{"formula": "AlIn4P4Sb", "sg": "Imm2", "case": "at 2 GPa", "xc": "DFT-PBEsol", "volume per atom [Å³ per atom]": 25}